DFT results

Crystal & Case & Functional & Remark & Segregation energy relative to a substitutional site in bulk Cu (negative = favorable segregation) [eV] \\
\hline
Pt solute at the Σ5(210)[001] STGB in fcc Cu & replacing Cu at the most compressed boundary site, coverage of one solute atom per 0.86 nm² & r2SCAN & this method missed its lab check & 0.01 \\